Calculated properties

Ti2Ta2In (I4/mmm, #139), wavelength: 555, thickness: 200 by PBEsol, from the optical spectrum -> plasma energy of the free electrons 4.51 eV
Sc5GeTe5 (C2/m) by r2SCAN+rVV10, from the optical spectrum -> plasma energy of the free electrons 2.56 eV
Sc3Sn7 (Cmmm) by r2SCAN, from the optical spectrum -> plasma energy of the free electrons 3.98 eV
Ti5Sn3O (P6_3/mcm, #193) by r2SCAN, from the optical spectrum -> plasma energy of the free electrons 2.38 eV
Ni3Cu5 (R-3m) by r2SCAN, from the optical spectrum -> plasma energy of the free electrons 7.02 eV
Y9Mg4Co (P63/mmc) by r2SCAN, from the optical spectrum -> plasma energy of the free electrons 1.45 eV
Hf2Ga (I4/mcm, #140) by r2SCAN, from the optical spectrum -> plasma energy of the free electrons 4.19 eV
Rb2PtSb (Cmcm) by r2SCAN, from the optical spectrum -> plasma energy of the free electrons 1.89 eV
Mn3Al5 (P4/mmm, #123) by r2SCAN, from the optical spectrum -> plasma energy of the free electrons 3.62 eV
V6GeC3 (P2_1/m, #11) by r2SCAN, from the optical spectrum -> plasma energy of the free electrons 2.75 eV
antiperovskite La3AlN (Pm-3m, #221) by r2SCAN, from the optical spectrum -> plasma energy of the free electrons 3.29 eV
Zr5CuBi3 (P6_3/mcm, #193) by r2SCAN, from the optical spectrum -> plasma energy of the free electrons 2.83 eV
Y4Bi3Te (R-3m, #166) by r2SCAN, from the optical spectrum -> plasma energy of the free electrons 3.20 eV
Er4Sb3Te (Pmmm, #47) by r2SCAN+D4, from the optical spectrum -> plasma energy of the free electrons 3.67 eV
ScRuSn (I4/mmm) by r2SCAN, from the optical spectrum -> plasma energy of the free electrons 3.18 eV
Ru2CuAl3 (Cmmm, #65) by r2SCAN, from the optical spectrum -> plasma energy of the free electrons 4.47 eV
MnSn4 (I4/mmm) by r2SCAN+rVV10, from the optical spectrum -> plasma energy of the free electrons 6.44 eV
La2BiTe (I4_1/amd, #141) by r2SCAN+rVV10, from the optical spectrum -> plasma energy of the free electrons 3.75 eV
HfTaRe2 (Fm-3m, #225) by r2SCAN, from the optical spectrum -> plasma energy of the free electrons 6.72 eV
PaPt2Al (P6_3/mmc, #194) by r2SCAN, from the optical spectrum -> plasma energy of the free electrons 3.55 eV
TaCo4Ga3 (I4/mmm, #139) by r2SCAN, from the optical spectrum -> plasma energy of the free electrons 3.59 eV
pyrochlore Ca2Ir2O7 by r2SCAN, from the optical spectrum -> plasma energy of the free electrons 2.28 eV
Ti6MoCo5 (Immm, #71) by r2SCAN, from the optical spectrum -> plasma energy of the free electrons 3.38 eV
ScZrNi2Sn2 (R3m) by r2SCAN, from the optical spectrum -> plasma energy of the free electrons 2.57 eV
Sc3Bi2Se (Fddd, #70) by r2SCAN, from the optical spectrum -> plasma energy of the free electrons 3.17 eV
Ni2Zn2Ge (P-3m1, #164), wavelength: 555, thickness: 200 by PBEsol, from the optical spectrum -> plasma energy of the free electrons 6.12 eV
ScRhP (Pnma, #62) by r2SCAN+rVV10, from the optical spectrum -> plasma energy of the free electrons 2.93 eV
Sc3Fe (Cmcm, #63) by r2SCAN, from the optical spectrum -> plasma energy of the free electrons 1.48 eV
Ta3Al (Cmcm, #63) by r2SCAN, from the optical spectrum -> plasma energy of the free electrons 2.90 eV
Hf4AlC2 (P6_3/mmc, #194) by r2SCAN, from the optical spectrum -> plasma energy of the free electrons 3.83 eV
Ca2TlPb5 (Pbam) by r2SCAN+rVV10, from the optical spectrum -> plasma energy of the free electrons 5.49 eV
NbTe5 (Cmcm, #63) by r2SCAN, from the optical spectrum -> plasma energy of the free electrons 3.48 eV